Calculated properties

Crystal & Theory & Remark & E$_{th}$ (thermochemical, 0 K) [eV] \\
\hline
gas-phase dissociative ionization e⁻ + Zr(CH2SiMe3)Cl3 → Zr(CH2SiMe3)Cl2 + Cl⁺ + 2 e⁻ & PBE0-D3(BJ)//ωB97X-D3(BJ) & not checked against measurements & 18.06 \\